Simulation summary

When ordered Ca0.25Ba0.75O2 [R-3] is calculated with vdW-DF-cx, the calculated Eg^dir is 2.634 eV. We ran PBEsol on Pb2TiSnO6 [Pmm2] and found that its calculated Eg^dir is 2.171 eV. When Mg3HgS3Se [Pm] is calculated with PBEsol, the calculated Eg^dir is 1.311 eV. We ran HSEsol on SnHfO4 [Pnc2] and found that its calculated Eg^dir is 4.703 eV. When an isolated sheet of ordered Hf0.5Zr0.5S2 (on the lattice of HfTiS4) is calculated with r2SCAN, the calculated Eg^dir is 1.134 eV. We ran HSE06@PBE on a sheet of MoTe2 (+4.5% uniaxial strain in its plane, at right angles to a shortest lattice vector) and found that its calculated Eg^dir is 1.487 eV. We ran HSE06@PBE on LiAgGeS3 [P21] and found that its calculated Eg^dir is 2.892 eV. We ran rSCAN on Ca2PH [P3m1] and found that its calculated Eg^dir is 1.920 eV.